Simulation summary

Within PBEsol, tetragonal Sn16Zn15AgSb32 (P-4, No. 81) is found to have a shear modulus G of 22 GPa and a Young's modulus (Y) of 56 GPa.
PrPd5Al2 (I4/mmm) was studied in r2SCAN, where its shear modulus G equals 53 GPa and its Young's modulus (Y) equals 141 GPa.